InGaZnO₄ in the amorphous phase, O atom (bonded to 1 In, 1 Ga and 1 Zn; 2.75 Å from the defect) at an O vacancy holding one H (charge -1; as H on metal; the missing O was bonded to 2 Ga and 1 Zn; nearest metals Zn at 1.6 Å, Ga at 1.8 Å, Ga at 1.9 Å, Zn at 3.2 Å and In at 3.3 Å)
functional: r2SCAN meta-GGA
remark: not checked against measurements; a learned potential made the glass; it may ionize in a larger cell; metals trap two of the electrons, and in HSE06 such forms are almost never as stable as charge +1; without the cell's charged background, about 0.2 eV higher per unit of positive charge; with the core hole its sign may differ
initial-state O 1s core-level binding energy shift relative to the O average in the defect-free film: -0.47 eV
O 1s binding energy shift in the initial-state approximation, relative to the same atom without the defect: -0.20 eV